First-principles data

[r²SCAN+rVV10] p(2×2) asymmetric-dimer reconstruction of clean Si(100), surface Si atom (bonded to 3 Si, and to F of the adsorbate; 0.3 Å below the adsorbate-free surface's top heavy atom; one of 3 alike) beside reacted SF4 (split into FS (on Si) and 3 × F (on Si)), 0.85 nm⁻² coverage (remark: other products may be lower): shortest Si-Si bond distance = 2.36 angstrom, longest Si-Si bond distance = 2.42 angstrom, surface–adsorbate Si–F bond length = 1.61 angstrom